* strontium tin arsenide SrSn2As2 in R-3m, rhombohedral: r²SCAN+rVV10 G 35.5 GPa, elastic modulus 85.4 GPa, Poisson coefficient 0.20, crystal density 5.73 g/cc, B 46.6 GPa, universal elastic anisotropy index 1.4
* potassium lithium yttrium oxide KLiY2O4 in Cmcm, orthorhombic: r²SCAN shifted to the HSE06 gap RI at 589 nm (along a) 1.86, nb(589 nm) 1.83, refractive index at 589 nm for light polarized along c 1.84
* C10H8Cl2CuN2 in P-1, triclinic: r²SCAN+rVV10 mean Bader charge on nitrogen atoms -1.30 e, mean Bader charge on hydrogen atoms 0.11 e, mean Bader charge on copper atoms 1.06 e, mean Bader charge on carbon atoms 0.20 e, mean Bader charge on chlorine atoms -0.65 e
* Ag6RuCl12 in R-3: r²SCAN+rVV10 magnetization M 0.10 Bohr magnetons per atom